We ran one-shot HSE06 on r²SCAN+rVV10 orbitals and geometries on an unsupported 4-cation-layer (011) slab cleaved from ferroelectric o-Hf₀.₅Zr₀.₅O₂ (Pca21) (polarized along c, alternating planes of hafnium and zirconium, F⁻ attached to the positive face and fluorine substituted for oxygen on the negative face, 1 of each per 37 Å²) (remark: not checked against measurements; the bare film is only metastable) and found that its energy change ΔE on adding charges to the faces of the bare film by uptake of HF and loss of H₂O (per pair, negative when favoured) is -4.105 eV and its Δ(E_vac − E_VBM) relative to the bare film (bulk VBM, mean of the two faces) is 1.10 eV. When a free-standing (011) film of 8 cation layers cut from polar orthorhombic (Pca21) HfO2 (polar axis c, with 1 × (O replaced by N on the positive face and O replaced by F on the negative face) per 37 Å² cell) is calculated with r²SCAN on r²SCAN+rVV10 geometries (remark: not checked against measurements; the bare film is only metastable), the energy change from the bare film (per pair of charges put on the faces, taking up HF and NH3 and giving off H2O, negative if favorable) is -0.064 eV. We ran PBEsol on r²SCAN+rVV10 geometries on an unsupported 8-cation-layer (011) slab cleaved from ferroelectric o-ZrO₂ (Pca21) (polar axis [001], H₂O-covered surfaces (5 H₂O/38 Å² each)) (remark: the same calculation in r2SCAN+rVV10 missed its lab check; includes the effect of the field from its faces' net charge; the bare film is only metastable) and found that its reaction energy per H₂O taken up by the bare film (negative if exothermic) is -1.101 eV.